Simulation summary

| formula | space group | case | theory | remark | energy of substitution [eV] |
|---|---|---|---|---|---|
| Ruddlesden–Popper Sr3V2O7 | I4/mmm, no. 139 | potassium incorporated on the strontium sublattice (9-fold site), 1 in 12 | r²SCAN | - | 1.91 |
| coesite (SiO2) | - | magnesium incorporated on the silicon sublattice (site 2 of 2), 1 in 8 | SevenNet-l3i5 (machine-learned potential) | - | 5.95 |
| orthorhombic RuWO5 | Pmma, no. 51 | phosphorus incorporated on the oxygen sublattice (next to 2 Ru), 1 in 20 | HSE | doubtful: it includes the strain energy of another functional's geometry | 3.96 |
| CaCu6O8 | Fm-3m | N substituting for O, 1 in 32 | r²SCAN | - | 3.51 |
| tetragonal Nb5S4 | I4/m, no. 87 | tellurium incorporated on the sulfur sublattice, 1 in 12 | r2SCAN+SOC | doubtful: it includes the strain energy of another functional's geometry | 1.68 |
| trigonal Nb2TiSiC4 | P3m1, no. 156 | bismuth incorporated on the niobium sublattice (site 2 of 2), 1 in 8 | r²SCAN | - | 4.14 |
| body-centered cubic W | - | substitutional bismuth, 1 in 32 | LDA | doubtful: it includes the strain energy of another functional's geometry | 3.25 |
| monoclinic Ba2MgBi2 | C2/c, no. 15 | sodium incorporated on the magnesium sublattice, 1 in 6 | GGA-PBEsol | - | 0.72 |
| cubic RhAu7 | Fm-3m, no. 225 | gallium incorporated on the gold sublattice (next to 12 Au), 1 in 28 | r2SCAN+D3(BJ)-ATM+SOC | - | -0.35 |
| alpha-PbO2-type GeO2 | - | phosphorus incorporated on the germanium sublattice, 1 in 8 | GGA-PBEsol | - | 1.36 |
| hexagonal LaAgSb | P6_3/mmc, no. 194 | bismuth incorporated on the antimony sublattice, 1 in 12 | GAM | doubtful: it relaxed to a cell whose proportions differ from the given one's by over 8% | 0.39 |
| Sr2Pd4In3Ga | P-4m2 | Y substituting for Sr, 1 in 8 | GGA-PBEsol | - | 0.16 |